Calculated properties

native cobalt oxide, modelled as wurtzite CoO(0001) with 5.7 bridging OH/nm², reaction O-H* + MoO2Cl2 → O-MoO2Cl* + HCl at a full inhibitor layer of 3-hexyne (bound by hexyne + H* → C6H11*; 2.8 per nm²), 1.40 nm² cell; rev-vdW-DF2//r²SCAN+rVV10 (remark: not checked against measurements; a higher saddle may lie on the way; an unconfirmed saddle; this method nearly closes the oxide's gap); apparent barrier (transition state vs. separated reactants): 0.78 eV; activation barrier from the adsorbed state: 1.26 eV; ΔE‡ shift of the TS level by the inhibitor (inhibited − uninhibited, best site on each): 2.04 eV
clean Co(0001) surface, reaction HfCpCl3 → Hf(C5H5)Cl2* + Cl* (HfCpCl3 = trichloro(cyclopentadienyl)hafnium), 0.84 nm² cell; r²SCAN+rVV10; QTAIM charge of the reacting Hf atom at the transition state: 2.01 e; QTAIM charge of the reacting Cl atom at the transition state: -0.62 e